Simulation summary

According to r²SCAN, an interfacial As_Ge or As_Si defect in the Si$_{0.75}$Ge$_{0.25}$/Si(001) heterostructure (at a coverage of 1.69 × 10¹⁴ atoms cm⁻²) (remark: the alloy is an ordered stand-in) has a solute segregation energy ΔE$_{seg}$ referenced to a bulk-like site in Si of -0.01 eV, an interfacial segregation energy relative to bulk Si$_{0.75}$Ge$_{0.25}$ of 0.01 eV and a partitioning energy (bulk Si$_{0.75}$Ge$_{0.25}$ minus bulk Si) of -0.02 eV.
At the r²SCAN+rVV10 level, orthorhombic Cu$_2$MgSiS$_4$(110)/orthorhombic ScAlN$_2$(100) [wurtzite (11-20)] shows a work of separation W$_{sep}$ of 1.43 J/m², a minimum distance across the interface d$_{min}$ of 1.74 Å and an interfacial dipole of 1.04 eV.
At the r²SCAN level, crystalline TcW/a-ZrO$_2$, interfacial oxygen 4.5 nm⁻² (remark: a learned potential made the glass) shows an electrode work function (WF) after interface cleavage of 5.624 eV and a work of adhesion W$_{ad}$ for rigid separation of 3.828 J/m².
According to r²SCAN, La$_3$Pd/a-ZrO$_2$ (remark: a learned potential made the glass; this method failed a lab check: effective work function on HfO₂) has an effective work function of the metal on the dielectric of 3.563 eV.
At the r²SCAN level, IrSi/Si(111), with Y segregation shows an interfacial energy of 0.23 J/m².
At the r²SCAN level, CuAl$_2$/AlGaN$_2$(000-1) shows an interfacial energy of 0.63 J/m².
At the r²SCAN+rVV10 level, cubic SrF$_2$(110)/cubic Nb(110) (remark: this method missed its lab check) shows an out-of-plane electronic dielectric constant of the film of 2.18.
At the r²SCAN+rVV10 level, cubic Rh(111)/hexagonal Zr(0001) shows a work of separation W$_{sep}$ of 5.60 J/m², a minimum distance across the interface d$_{min}$ of 2.42 Å and a contact potential of 0.83 eV.
According to r²SCAN+rVV10, P-3m1 HfS2(0001) on P-4m2 InGaP2(100) [zincblende (110)] has a work of separation W$_{sep}$ of 0.25 J/m², a minimum distance across the interface d$_{min}$ of 3.14 Å and an interfacial dipole of 0.12 eV.
According to r²SCAN+rVV10 with HSE06 band edges, tetragonal Si$_3$Ge(112) [diamond structure (110)] on top of cubic CsBr(110) has a valence band step from CsBr to Si$_3$Ge of 3.22 eV and a conduction band step from CsBr to Si$_3$Ge of -1.52 eV.
According to r²SCAN+rVV10, orthorhombic W$_2$C(101)/monoclinic Y$_2$SiO$_5$(10-1) has a minimum distance across the interface d$_{min}$ of 1.97 Å and an interfacial dipole of 1.61 eV.
At the r²SCAN+rVV10 level, SiO$_2$(001) (I-42d) (distorted by relaxation)/cubic ZrN(100) (remark: this method missed its lab check) shows a static dielectric constant κ of the film's parent bulk crystal perpendicular to the interface of 4.02 and a surface-normal component of the film material's bulk electronic dielectric tensor of 2.21.
At the r²SCAN+rVV10 with HSE06 band edges level, a film of cubic Nb(111) on triclinic In$_4$Sn$_3$O$_{12}$(001) (remark: this method failed a lab check: a barrier's change between two metals on one substrate) shows a Φ$_{Bn}$ of -0.80 eV and a Φ$_{Bp}$ of 3.58 eV.
At the r²SCAN level, Pt$_3$In/Ge(110) shows an interfacial energy of -0.09 J/m².
At the r²SCAN+rVV10 level, Fm-3m Au(110) on Fd-3m Y2Ti2O7(110) shows a minimum distance across the interface d$_{min}$ of 2.27 Å and an interfacial dipole of 1.04 eV.
At the dielectric-dependent PBE0 level, 4H-SiC covered by a-TiZnO$_3$ (remark: a learned potential made the glass) shows a theoretical insulator bandgap E$_g$ of 4.879 eV.
According to r²SCAN with HSE06 band edges, crystalline AlTa/a-ZrO$_2$ (remark: a learned potential made the glass; doubtful) has a Φ$_{Bp}$ of 3.967 eV.
At the r²SCAN+rVV10 level, Fm-3m PbS(111) on Pmn21 Cu2MgSiS4(010) shows a work of separation W$_{sep}$ of 0.23 J/m², a minimum distance across the interface d$_{min}$ of 3.24 Å and an interfacial dipole of -0.19 eV.
According to r²SCAN+rVV10, the W$_{0.5}$Mo$_{0.5}$Te$_2$/MoTeS vdW heterojunction has an E$_{bind}$ of 18.03 meV Å⁻², an interlayer distance d of 3.564 Å and an interfacial dipole of -0.22 eV.
According to r²SCAN, bismuth replacing silicon at the interface between Ti$_5$Si$_3$(10-11) and Si(001) (at a coverage of 1.69 × 10¹⁴ atoms cm⁻²) (remark: another sort of site lies lower; the contact is strongly strained; a lone dopant may differ; an idealized interface; this method failed its lab check) has an energy change on moving the impurity from the main interface site to the Ti site in the bulk of Ti$_5$Si$_3$ of 1.03 eV and an energy change on moving the impurity from the main interface site to the Si site in the bulk of Ti$_5$Si$_3$ of 1.34 eV.
According to r²SCAN+rVV10, tetragonal Ti$_2$N(110)/monoclinic Y$_2$GeO$_5$(20-1) (remark: this method failed a lab check: work of separation) has a work of separation W$_{sep}$ of 2.70 J/m².
At the r²SCAN+rVV10 level, CuAu(101)/Ru-terminated caesium chloride-structured RuSi(111) shows a work of separation W$_{sep}$ of 2.74 J/m², a work of adhesion (capped at twice the metal surface energy) of 2.74 J/m², a contact angle θ of 18 deg and an equilibrium interfacial distance d$_0$ of 1.97 Å.
At the r²SCAN+rVV10 level, Au(001)/rhombohedral trifluoride-structured AlF$_3$(10−10) (remark: this method failed a lab check: a work of adhesion's change between two substrates) shows a work of separation W$_{sep}$ of 0.20 J/m², a work of adhesion (capped at twice the metal surface energy) of 0.20 J/m² and a contact angle θ of 149 deg.
According to a dielectric-dependent hybrid with spin–orbit coupling, a KSb$_{0.75}$Nb$_{0.25}$O$_3$/YInO$_3$ heterostructure on a (001) YInO$_3$ substrate (remark: this method failed a lab check: barrier for electrons) has a conduction band step from KSb0.75Nb0.25O3 to YInO3 of 2.380 eV.
According to r²SCAN+rVV10, orthorhombic Ni$_3$B(011)/rhombohedral GeTe(11-20) (remark: this method failed a lab check: work of separation) has a work of separation W$_{sep}$ of 2.44 J/m².
According to r²SCAN, GaN covered by a-Si$_{0.6}$Zn$_{0.4}$O$_{1.6}$ (remark: a learned potential made the glass) has a density of the insulating layer of 3.033 g/cm^3 and an electronic contribution to the insulator's dielectric constant of 2.444.
According to dielectric-dependent PBE0, 4H-SiC covered by a-B$_{0.8}$Ge$_{0.2}$O$_{1.6}$ (remark: a learned potential made the glass) has a theoretical insulator bandgap E$_g$ of 9.447 eV.
According to r²SCAN+rVV10, tetragonal CoPt(001)/cubic TbAs(100) has a work of separation W$_{sep}$ of 2.47 J/m², a minimum distance across the interface d$_{min}$ of 2.62 Å and a contact potential of 1.25 eV.
According to r²SCAN+rVV10 with HSE06 band edges, Pmmn TaNi3(010) on P63/mmc InSe(0001) (remark: this method failed a lab check: a barrier's change between two metals on one substrate) has a Φ$_{Bn}$ of 0.25 eV and a Φ$_{Bp}$ of 0.87 eV.
According to r²SCAN+rVV10, tetragonal NbAs(101)/tetragonal LuPO$_4$(100) (remark: this method failed a lab check: work of separation) has a work of separation W$_{sep}$ of 1.22 J/m².
According to r²SCAN+rVV10 with HSE06 band edges, cubic BeS(110) on top of orthorhombic OsP$_2$(010) has a valence band step from OsP$_2$ to BeS of -1.60 eV and a conduction band step from OsP$_2$ to BeS of 1.10 eV.
At the r²SCAN level, ZrOs$_2$/SiGe(001) shows an interfacial energy of 0.29 J/m².